Pb$_5$C$_4$Ge (#160)
functional: rev-vdW-DF2
formation enthalpy: 1.29 eV per atom